DFT results

crystal & case & functional & remark & result \\
\hline
α-quartz SiO2(0001) with 9.7 F per nm² & surface O atom (bonded to 2 Si; 1.8 Å below the surface's top heavy atom; one of 7 alike) & HSE06 ΔSCF on r²SCAN+rVV10 geometries & its lab check passed, but had no case like this & O 1s binding energy (referenced to the vacuum level, calibrated to one measured line) 539.29 eV; O 1s CLS relative to the substrate component 0.28 eV \\
hydroxylated α-Al2O3(0001), with 15.3 bridging OH per nm² & surface O atom (bonded to 2 Al, and to Si of the adsorbate; accepting an H bond from O; level with the adsorbate-free surface's top heavy atom) beside the adsorbed product of the step O-H* + Si2Cl6 → O-Si(SiCl3)Cl2* + HCl (SiCl3 = trichlorosilyl), coverage 0.73 per nm² & r²SCAN ΔSCF on r²SCAN+rVV10 geometries & its lab check passed, but had no case like this; the product may have lower forms & O 1s core ionization energy (relative to the vacuum level of the surface with no adsorbate, calibrated using one experimental peak) 534.51 eV; O 1s CLS relative to the substrate component 0.27 eV; ΔBE_initial(O 1s) vs. substrate peak 0.14 eV; final-state term of ΔEB(O 1s) relative to the substrate peak 0.13 eV \\